Calculated properties

PBEsol gives a neutral native Li interstitial in layered LiCoO2 [R-3m] (28-atom simulation cell) (remark: doubtful: the moment doesn't fit the electron count, so bands are partly filled on this k-mesh) a net spin moment of the cell of 0.817 μB and a largest spin moment on one atom of 0.133 μB.